PBE0-D3(BJ) on r2SCAN+rVV10 geometries gives the reaction Ti-O + H2 → Ti-H + H-O of one molecule with one Ti-O bond in glassy TiO2 (at one 1.82 Å bond picked for a low product, with the attacked Ti bonded to 5 O, and the leaving O to 2 Ti at an angle of 146° to the bond) (remark: the same calculation in r2SCAN+rVV10 missed its lab check on reaction energies; a learned potential made the glass; other bonds change too; the search is unsure in glasses with a metal; reducing the cations instead may be far more favourable; the attacked bond doesn't fully break) a reaction energy (from the free gas and the empty glass, negative if favourable) of 0.41 eV.